Pb_Ga (12-fold site) in Sc3PdGa5 in P-62m (20% Pb substitution) was studied in PBEsol, where its density of states N(E) averaged over approximately E_F ± 0.4 eV equals 0.430 states/eV per atom.

In substituting for Ga in Ti6Ga2P in P-62m (1 in 6) was studied in r2SCAN, where its density of states N(E) averaged over approximately E_F ± 0.4 eV equals 0.876 states/eV per atom.